Task: estimate the r²SCAN+rVV10//rev-vdW-DF2 result for the reaction cyclo[CCCHCHCH]* → CHCHCHCC* on Si-terminated PtSi(011) (axes b < a < c) (remark: the same calculation in rev-vdW-DF2 missed its lab check).
Answer: activation energy from the adsorbed reactant 2.58 eV

Q: What does RPBE on rescaled rev-vdW-DF2 geometries give for F in place of one Si atom in the top plane of the Si/Ti-terminated C54-TiSi2(131) surface (fluorine atom shifts off its nominal site on relaxing, crystal axes a < b < c) (remark: the same calculation in rev-vdW-DF2 missed its lab check on pure metals)?
A: The formation energy of substitutional F on the Si site relative to HF(g) − 1/2 H2(g) and Si(s) is -1.35 eV and the E_segr from a like site at 4.6 Å depth to this site (negative if exothermic) is -3.59 eV.

Q: What does scalar-relativistic CCSD(T) give for an isolated S⁰–Ca⁰ atom pair (lowest-energy electronic solution found, classical scattering integral over the repulsive part of the pair potential, energy as E_CM) (remark: not checked against measurements; less sure, as one determinant describes the pair poorly)?
A: The σ_m at 100 eV is 3.40 Å², the σ_m at 300 eV is 1.97 Å², the σ_m at 1000 eV is 0.867 Å² and the σ_m at 3000 eV is 0.377 Å².

Task: estimate the r2SCAN meta-GGA result for an In atom (bonded to 6 O; 3.99 Å from the defect) at an O vacancy holding two H (charge 0; as two H on metals; the missing O was bonded to 1 In and 2 Ga; nearest metals Ga at 1.6 Å, In at 2.2 Å, Ga at 2.5 Å, Zn at 2.9 Å and Ga at 3.6 Å) in amorphous InGaZnO4 of low density (5.53 g/cm³) (remark: not checked against measurements; a learned potential made the glass; with the core hole its sign may differ).
Answer: In 1s binding energy shift in the initial-state approximation, relative to the In mean in the pristine film -0.03 eV and In 1s binding energy shift without final-state effects, relative to the same atom in the absence of the defect 0.07 eV

Q: What does B3LYP-D4/C-PCM give for the first transition state in the aqueous cleavage of the Si-C bond of Si(OH)3-C(SiH3)3 (a cluster model of SiC or SiCO) by OH⁻ (3 further explicit waters, etchant at 1 mol/L, associative path; at this point: Si-O forms)?
A: The Si-C bond distance (bond to the leaving group) is 1.903 Å, the abs(ν_imag) is 181 cm^-1, the r(Si–O, forming) is 2.352 Å and the bond angle between the attacking and departing groups is 180 degrees.

Q: What does RPBE//r²SCAN+rVV10 give for the removal of one surface atom as GeI2(g) on H-terminated Ge(111) (one H per top Ge atom) with 2.4 H per nm² replaced by I (A = 1.25 nm² per surface cell) (remark: not checked against measurements; an upper bound)?
A: The removal energy at the easiest site found, with any ligands taken from the surface is 3.47 eV.

Q: What does r2SCAN meta-GGA give for interstitial Co in β-Ga2O3 (C2/m)?
A: The Bader charge of the Co atom in charge state +4 is 1.69 e, the Bader charge of the Co atom in charge state +3 is 1.64 e, the Bader charge of the Co atom in charge state +2 is 1.18 e, the Bader charge of the Co atom in charge state +1 is 0.73 e and the Bader charge of the Co atom in charge state 0 is 0.45 e.

Task: estimate the r2SCAN meta-GGA result for interstitial Cu in amorphous Ru50Zr50 (starting positions at the largest voids, after relaxation, mean over sites) (remark: this method missed its lab check; a learned potential made the glass; single hops understate the barrier to diffusion).
Answer: E_m of the easiest single hop 0.64 eV